Computed values

| Compound | Functional | Remark | Thermodynamic threshold (T = 0 K) [eV] |
|---|---|---|---|
| gas-phase dissociative electron attachment e⁻ + SeH(OMe) → Se(OMe) + H⁻ | B2GP-PLYP-D3(BJ)//ωB97X-D3(BJ) | not checked against measurements | 2.34 |